We ran DFT (PBE) on BeZn3Te4 (Cc, monoclinic) and found that its ΔH_f is -0.43 eV/atom. We ran DFT (PBE) on InAlO3 (R32) (+1% biaxial strain in the (0001) plane) and found that its computed bandgap is 2.43 eV. When Ga3AlN3Sb (P3m1, trigonal) (+2% isotropic strain within the (0001) plane) is calculated with rev-vdW-DF2, the length of lattice vector a is 3.230 Å, the cell parameter along the c axis is 13.88 Å, the volumetric mass density is 5.296 g/cm3, the mean nearest-neighbour distance is 2.053 Å, the minimum first-shell distance around Al is 1.901 Å and the maximum first-shell Al–neighbour separation r_max is 1.945 Å. We ran DFT (PBEsol) on a sheet of NaSbSeTe and found that its IP is 4.75 eV. When ZnCd3Te4 (P-43m) (-3.6% uniaxial strain along [110]) is calculated with HSE03, the computed smallest direct gap is 1.567 eV. We ran DFT-LDA on Fe2CoPd (P4/mmm, tetragonal) and found that its DOS near E_F (about ±0.2 eV) is 0.999 states/eV per atom, its average Fermi velocity is 3.552 10⁵ m/s, its spin polarisation of the electronic states near the Fermi level is -61.75 % and its largest on-site spin moment is 2.697 μ_B. We ran DFT (PBE) on InGaAl2N4 (Cm) (+2% biaxial strain in the (001) plane) and found that its effective mass of electrons is 0.17 m_0. We ran PET-MAD-S 1.6 (machine-learned potential) on LiInO2 (I41/amd) (at 10 GPa) and found that its atomic volume is 10.0 Å³ per atom. When ZrTaCSi (R3m, rhombohedral) (under 16 GPa pressure) is calculated with DFT (PBE), the length of lattice vector a is 3.139 Å, the cell parameter along the c axis is 19.65 Å, the volumetric mass density is 9.274 g/cm3, the mean nearest-neighbour distance is 2.306 Å, the minimum first-shell distance around Zr is 2.246 Å and the maximum first-shell Zr–neighbour separation r_max is 2.246 Å. We ran rev-vdW-DF2 on WMoTe4 (C2/m, monoclinic) (-0.8% [001] uniaxial strain) and found that its computed bandgap is 0.78 eV. We ran DFT (PBE) on Na2H2SbCl (Pm) (at 3 GPa) (remark: doubtful) and found that its directionally averaged hole effective mass (harmonic mean) is 0.756 m_0. When InBN2 (R3m, rhombohedral) is calculated with PET-OMAD-S (machine-learned potential) (remark: doubtful: the cell is unstable against strain in DFT), the elastic tensor component C11 is 59.81 GPa, the elastic tensor component C12 is 291.5 GPa, the elastic tensor component C13 is 109.8 GPa, the elastic tensor component C33 is 527.0 GPa and the elastic tensor component C44 is 66.88 GPa. When Ga3P2As (I-4m2) is calculated with DFT (PBEsol) (remark: doubtful: it includes the strain energy of another functional's geometry), the ΔH_f is -0.36 eV/atom. We ran SevenNet-0 (machine-learned potential) on AgCuSn2 (P-3m1) (remark: without LO-TO splitting) and found that its highest phonon wavenumber at q = 0 (without LO–TO splitting) is 210 1/cm. When GaAlSb2 (Cm, monoclinic) (+1% isotropic strain within the (001) plane) is calculated with DFT (PBE), the atomic volume is 24.2 Å³ per atom. When Hg2STe (P4/mmm, tetragonal) is calculated with PBEsol+U, the atomic volume is 24.1 Å³ per atom. When rutile HfO2 (P42/mnm) is calculated with r²SCAN+rVV10 (remark: doubtful: it includes the strain energy of another functional's geometry), the energy relative to the fluorite phase is -25.23 meV atom⁻¹. When zinc-blende AlAs (applied [001]–[110] shear of +1.5%) is calculated with DFT (PBE), the directionally averaged hole effective mass (harmonic mean) is 0.240 m_0, the strain energy per atom is 0.846 meV atom⁻¹ and the stress in shear is 0.768 GPa. When PbZn4Se5 (R3m, rhombohedral) is calculated with PET-OMAD-S+D3(BJ) (machine-learned potential), the atomic volume is 24.0 Å³ per atom. When Al2B4N5As (Cm, monoclinic) is calculated with r²SCAN+rVV10 (remark: doubtful: the cells may differ in a second way, such as a distortion that only some of them made, so their differences needn't come from the stated change), the average distance from the As site to its 3 nearest neighbors is 2.052 Å. When MoSeS (P-6m2, hexagonal) (+1.5% isotropic strain within the (0001) plane) is calculated with HSE06@PBE, the computed smallest direct gap is 1.851 eV. When a nanosheet of SnSe is calculated with DFT (PBEsol), the E_vac − E_CBM is 3.51 eV. When NaCuTiN2 (P-4m2, tetragonal) is calculated with RPBE, the directionally averaged hole effective mass (harmonic mean) is 1.583 m_0. When Ni2CuIn3 (Cmmm) is calculated with PET-OMat-S (machine-learned potential), the atomic volume is 18.0 Å³ per atom.